We ran r2SCAN on the (010) surface of KSnH [P21/m] (9.2 Å film) and found that its EA is 2.73 eV. When the point defect V(Ca)⁰ in orthorhombic Ca2YAu3 [Cmmm] (supercell size: 24 atoms, reference: pure elements) is calculated with MS-B86bl (remark: doubtful: it includes the strain energy of another functional's geometry), the defect formation energy is 1.53 eV. When the point defect Sb(Sn) (next to 1 S, 3 Se and 2 Te) in orthorhombic Sn2SSe2Te [Imm2] (1 in every 12 substituted) is calculated with HSE06, the DOS within ~0.4 eV of EF is 0.101 states/eV per atom. We ran PBEsol on Te substituting for S (next to 3 Sn) in a sheet of TaSn2S4Se2 (1 in 12) and found that its ΔE_sub is 0.68 eV. We ran r²SCAN+D3(BJ)-ATM on the point defect Se(N) in trigonal RuCd2C6N6 [P-31m] (1 in every 18 substituted) (remark: doubtful: the cell isn't fully relaxed) and found that its ΔE_sub is 3.37 eV. We ran r²SCAN+SOC on Hf substituting for U in UNi4Zn [F-43m] (1 in 4) and found that its DOS within ~0.4 eV of EF is 1.012 states/eV per atom. When a (010)-oriented film of Ag3MnF7 (~11 Å thick, indexed on the ordered crystal's axes, outermost Ag replaced by Cu) is calculated with vdW-DF2 (remark: doubtful: so small a gap may close between the k-points), the theoretical bandgap energy is 0.03 eV. We ran rev-vdW-DF2 on the point defect Rh(Zn)⁰ in rhombohedral Ca2Rh3Zn [R-3m] (24-atom simulation cell) and found that its DOS within ~0.4 eV of EF is 0.780 states/eV per atom.